| crystal | space group | case | functional | mean atomic volume [Å^3/atom] |
|---|---|---|---|---|
| BiRuO3 | No. 161 | (0001) in-plane biaxial strain of -2.4% | PET-OMAD-S (machine-learned potential) | 11.6 |
| Ga8Te3Se3S2 | No. 8 | +3% strain applied along the [010] axis | PBE+D3(BJ) | 26.5 |